Simulation summary

compound  space group  functional  remark  harmonic average of the effective mass of holes over crystal directions [m₀]
W₄S₇Te  No. 156  GFN1-xTB (tight binding)  doubtful  0.954